Calculated properties

When a neutral missing Br atom (site 6 of 6) in cesium lithium yttrium bromide CsLi₂YBr₆ (#1) (periodic cell with 30 atoms) is calculated with BEEF-vdW, the M_tot per cell is 1 Bohr magnetons and the highest spin moment of any atom is 0.242 Bohr magnetons.
When Na substituting for Ga in zinc-blende GaSb (F-43m) (1 in 16) is calculated with PBEsol (remark: doubtful: the moment doesn't fit the electron count, so bands are partly filled on this k-mesh), the M_tot per cell is 0.889 Bohr magnetons and the highest spin moment of any atom is 0.063 Bohr magnetons.
We ran BEEF-vdW on As substituting for Ge in VCoGe (F-43m) (1 in 8) (remark: doubtful: the moment doesn't fit the electron count, so bands are partly filled on this k-mesh) and found that its M_tot per cell is 0.719 Bohr magnetons and its highest spin moment of any atom is 0.184 Bohr magnetons.
We ran SCAN on a Re-on-Si substitution (site 2 of 2) in coesite (SiO₂) (substituted fraction x = 1/8) and found that its M_tot per cell is 1 Bohr magnetons and its highest spin moment of any atom is 0.807 Bohr magnetons.
We ran r²SCAN on Mn substituting for V in VN (I41md) (1 in 18) and found that its M_tot per cell is 2 Bohr magnetons and its highest spin moment of any atom is 2.317 Bohr magnetons.
We ran r2SCAN+D3(BJ) on a Na-on-Sr substitution in strontium yttrium oxide SrY₂O₄ (#63) (with 10% sodium) and found that its M_tot per cell is 1 Bohr magnetons and its highest spin moment of any atom is 0.056 Bohr magnetons.
We ran vdW-DF on a Re-on-Mg substitution in wurtzite MgSe (substituted fraction x = 1/36) (remark: doubtful: the run may have ended in a false, metastable or unconverged electronic or spin state) and found that its M_tot per cell is 1 Bohr magnetons and its highest spin moment of any atom is 0.686 Bohr magnetons.
When a neutral Mg vacancy (3-fold site) in CaMg2Al2N4 (Cm) (27-atom cell) is calculated with PBEsol+SOC, the M_tot per cell is 2 Bohr magnetons, the highest spin moment of any atom is 0.350 Bohr magnetons and the highest atom-resolved orbital moment mL in absolute value is 0.001 Bohr magnetons.
We ran optB88-vdW on a Na-on-Zn substitution in rock-salt ZnO (#225) (substituted fraction x = 1/27) (remark: doubtful: the moment doesn't fit the electron count, so bands are partly filled on this k-mesh) and found that its M_tot per cell is 0.892 Bohr magnetons and its highest spin moment of any atom is 0.032 Bohr magnetons.
When a Ti-on-Sc substitution in scandium silver selenide ScAgSe₂ (#164) (substituted fraction x = 1/9) is calculated with r²SCAN, the M_tot per cell is 0.999 Bohr magnetons and the highest spin moment of any atom is 0.833 Bohr magnetons.
We ran PBEsol on a Zr-on-Bi substitution in calcium bismuth oxide CaBi₂O₄ (#12) (substituted fraction x = 1/8) (remark: doubtful) and found that its M_tot per cell is 0.103 Bohr magnetons and its highest spin moment of any atom is 0.005 Bohr magnetons.
When Sb substituting for Ca in CaB4O7 (Pmn21) (1 in 4) is calculated with AK13, the M_tot per cell is 1 Bohr magnetons and the highest spin moment of any atom is 0.472 Bohr magnetons.
When a Mn-on-Co substitution in barium cobalt fluoride BaCo₂F₆ (#162) (substituted fraction x = 1/6) is calculated with PBEsol, the M_tot per cell is 20 Bohr magnetons and the highest spin moment of any atom is 4.347 Bohr magnetons.
When a Te-on-Al substitution (site 3 of 3) in Al₄CO₄ (#36) (substituted fraction x = 1/24) is calculated with r²SCAN, the M_tot per cell is 1 Bohr magnetons and the highest spin moment of any atom is 0.175 Bohr magnetons.
When a neutral missing P atom in a sheet of CaPS₃ (periodic cell with 40 atoms) is calculated with LDA, the M_tot per cell is 1 Bohr magnetons and the highest spin moment of any atom is 0.267 Bohr magnetons.
We ran r²SCAN on an Er-on-Sr substitution in B1 SrO (with 25% erbium) (remark: doubtful) and found that its M_tot per cell is 2.78 Bohr magnetons and its highest spin moment of any atom is 2.586 Bohr magnetons.
When a Bi-on-Mg substitution (next to 2 S and 2 Te) in Mg₃Zn₃S₂Te₄ (#1) (substituted fraction x = 1/9) is calculated with r2SCAN+D3(BJ)-ATM, the M_tot per cell is 1 Bohr magnetons and the highest spin moment of any atom is 0.307 Bohr magnetons.
When Ga substituting for Ni in Rb2CaNiF6 (Fm-3m) (1 in 4) is calculated with LDA, the M_tot per cell is 5 Bohr magnetons and the highest spin moment of any atom is 1.466 Bohr magnetons.
When a neutral Zn vacancy (site 6 of 8) in Zn2SeTe (P3m1) (48-atom cell) is calculated with r²SCAN (remark: doubtful), the M_tot per cell is 0.222 Bohr magnetons and the highest spin moment of any atom is 0.042 Bohr magnetons.
When a Ca-on-Nb substitution in ferroelectric LiNbO₃ (#161) (substituted fraction x = 1/8) is calculated with r²SCAN, the M_tot per cell is 3 Bohr magnetons and the highest spin moment of any atom is 0.680 Bohr magnetons.
When a Si-on-Se substitution in Bi₂O₂Se (#139) (substituted fraction x = 1/5) is calculated with LAK, the M_tot per cell is 2 Bohr magnetons.
When a neutral Li interstitial in Ba2Zr3O8 (C2/m) (26-atom cell) is calculated with PBEsol (remark: doubtful), the M_tot per cell is 0.000 Bohr magnetons and the highest spin moment of any atom is 0.000 Bohr magnetons.
When an Ir-on-Zn substitution in wurtzite ZnS (#186) (substituted fraction x = 1/18) is calculated with LDA, the M_tot per cell is 3 Bohr magnetons and the highest spin moment of any atom is 1.724 Bohr magnetons.
We ran r²SCAN on a Nb-on-Ti substitution in chromium titanium oxide Cr₂TiO₄ (#15) (substituted fraction x = 1/4) and found that its M_tot per cell is 1 Bohr magnetons and its highest spin moment of any atom is 3.126 Bohr magnetons.